According to r2SCAN+rVV10, an In atom (bonded to 2 O of the surface) of intact adsorbed InCp on amorphous InGaZnO4 with 6.9 OH per nm² (coverage 0.86 per nm²) (remark: one small patch, and a learned potential made the glass; the surface is metastable, as it has a lower form; partly dissociated, with a bond stretched by over 18%) has a min. In-O bond length (to surface) of 2.23 angstrom, a longest In–O(surf) bond length of 2.40 angstrom and a height h above the top non-H atom of the adsorbate-free slab of 1.6 angstrom.